Compound; Space group; System; Functional; Surface energy [J m-2]
orthorhombic ScZr2In3(100) surface; Cmmm; film thickness 8.8 Å; DFT-PBEsol; 1.30
RhSb2; P21/c; (001) surface, 9.0 Å film; DFT (r2SCAN); 0.94
orthorhombic Ca3VN3(001) surface; Cmcm; film thickness 5.0 Å; r²SCAN+D3(BJ); 1.07
rhombohedral BaMgPdAl(11-20) surface; R3m; film thickness 8.9 Å; r²SCAN+SOC; 0.76